First-principles data

formula & symmetry & system & theory & remark & result \\
\hline
(10$\bar{1}$4) MgCl$_{2}$ surface & - & ligand transfer Cl* + H(Me2amd) → Me2amd* + HCl (Me2amd = N,N'-dimethylacetamidinate), which hands Me2amd to a top Mg atom (originally bonded to 5 Cl), surface unit cell of 1.56 nm² & HSE06-D3(BJ)//r²SCAN+rVV10 & r2SCAN+rVV10 missed its lab check on barriers; a lower path may exist; the saddle may be that of another motion & ΔE‡ relative to the adsorbed state 2.18 eV; energy of the TS referenced to the separated reactants 0.71 eV; E$_{TS}$ − E$_{products}$(ads) 0.28 eV \\
gaseous ScCl3(OH2) & - & name: aquatrichloroscandium & CCSD(T)//ωB97X-D3(BJ) & not checked against measurements & first vertical ionization energy 11.22 eV; IE_ad 10.32 eV; vertical EA 0.51 eV; adiabatic EA 0.81 eV; vertical detachment energy (VDE) of the anion 1.67 eV \\
gas-phase reaction Hf(NMe2)2(OH)2 → Hf(NMe2)2(OH) + OH & - & - & a collision-limit estimate on ωB97M-V//PBE0-D3(BJ) & not checked against measurements & common logarithm of an upper bound on the high-pressure-limit rate constant in s⁻¹ at 200 °C -43.3; common logarithm of an upper bound on the high-pressure-limit rate constant in s⁻¹ at 300 °C -32.8; common logarithm of an upper bound on the high-pressure-limit rate constant in s⁻¹ at 400 °C -25.4 \\
pair of neutral Sr and Zr atoms in vacuum & - & lowest state found, referenced to the free atoms & scalar-relativistic LDA & not checked against measurements & two-body interaction energy at 1.3 Å separation 58.09 eV; two-body interaction energy at 1.4 Å separation 38.44 eV; two-body interaction energy at 1.5 Å separation 25.30 eV; two-body interaction energy at 1.6 Å separation 16.45 eV; two-body interaction energy at 1.8 Å separation 6.530 eV; two-body interaction energy at 2 Å separation 2.009 eV \\
vacant O site near the boundary between non-crystalline SiO$_{2}$ and non-crystalline InGaZnO$_{4}$ & - & at a depth of 1.2 Å in amorphous InGaZnO$_{4}$ from interface 2, 3-fold coordinated by In & HSE & one site in one model; an unsure charge correction; this method missed its lab check & effective correlation energy U for defect charge q = 0 1.73 eV \\
wz-GaN:Mg,Ti with 16.7% Mg and 16.7% Ti as percentages of all cation sites & - & (0001) film, ε$_{xx}$ = ε$_{yy}$ = -2%, single SQS cell (Ga$_{32}$Mg$_{8}$Ti$_{8}$N$_{48}$) & r²SCAN+rVV10 & - & effective number of nearest neighbors of N 3.9; d$_{mean}$(N), bond length 1.941 Å \\
gaseous CFBrI2 & - & name: bromofluorodiiodomethane & binary-encounter-Bethe (BEB) theory on Hartree-Fock orbitals with an ωB97M-V threshold & not checked against measurements & total electron-impact ionization cross section Q$_{ion}$(10 eV) 0.109 Å²; total electron-impact ionization cross section Q$_{ion}$(12 eV) 1.19 Å²; total electron-impact ionization cross section Q$_{ion}$(15 eV) 3.83 Å²; total electron-impact ionization cross section Q$_{ion}$(20 eV) 7.64 Å²; total electron-impact ionization cross section Q$_{ion}$(30 eV) 12.3 Å²; total electron-impact ionization cross section Q$_{ion}$(50 eV) 15.5 Å² \\
zirconium mononitride (ZrN) & Fm$\bar{3}$m & freestanding 0.81-nm-diameter nanowire oriented along the [110] direction, 14-atom Zr$_{7}$N$_{7}$ repeat unit, axial transport at 300 K & PBEsol on rescaled r²SCAN geometries & not checked against measurements; another spin state competes & Sharvin conductance 3.35 G₀; specific ballistic conductance G$_{b}$/A 0.507 ×10¹⁵ S/m²; ratio of ballistic conductance per cross-sectional area to that of the bulk 0.442; conductivity relative to bulk at the same constant relaxation time 0.135; majority-spin fraction of the ballistic conductance 63 % \\